Simulation summary

Formula, Space group, System, Method, Remark, Formation energy [eV]
LuAg4, C2/m, "neutral Lu-on-Ag antisite, 30-atom cell, Ag-rich", DFT (r2SCAN), -, 1.67
tetragonal intermetallic Pd2AuSn, No. 123, "neutral Pd-on-Au antisite defect, vs. pure elements, 32 atoms/cell", DFT (PBEsol), -, -0.74
monoclinic K2Li2HfSe4 (potassium lithium hafnium selenide), No. 12, "neutral Li monovacancy, vs. pure elements, 27 atoms/cell", PET-MAD-S 1.6 (machine-learned potential), -, 2.47
tetragonal NbWGeSi3, No. 99, "neutral Si-on-Nb antisite defect, vs. pure elements, 24 atoms/cell", hybrid DFT (HSE06), doubtful: it includes the strain energy of another functional's geometry, 4.96